compound & case & theory & remark & d$_{min}$(F–Al) [Å] & longest F–Al bond [Å] \\
\hline
amorphous Al$_2$O$_3$ bearing 7.2 fluorine atoms per square nanometer & surface F atom (bonded to 2 Al; 2.4 Å below the adsorbate-free surface's top heavy atom) beside intact adsorbed BCl3, surface coverage 0.90 nm⁻² & r2SCAN+rVV10 & one small patch, and a learned potential made the glass; the surface is metastable, as it has a lower form; partly dissociated, with a bond stretched by over 18%; at best metastable, as a reacted form is lower; a bond of the surface opens & 1.80 & 1.92 \\